Computed values

HNEtMe adsorbed on Si0.5Ge0.5(100)-(2×1), with one H on each dimer atom, coverage 0.82 per nm², intact by RPBE-D3//r2SCAN+rVV10 (remark: not checked against measurements; one random arrangement of the alloy) -> adsorption energy, negative when adsorption is favourable -0.33 eV
W(110) with adsorbed SiH2I2 and no other surface species or termination layer, 0.88 intact molecules per nm² by vdW-DF2 (remark: the same calculation in r2SCAN+rVV10 missed its lab check; at best metastable, as a reacted form is lower in r2SCAN+rVV10) -> adsorption energy, negative when adsorption is favourable -1.91 eV